First-principles data

vdW-DF2 run on monoclinic SrCa₃Pd₄Cu₂Ge₆ (space group Cm, monoclinic) (remark: doubtful: it includes the strain energy of another functional's geometry) finished: E_f = -0.50 eV atom⁻¹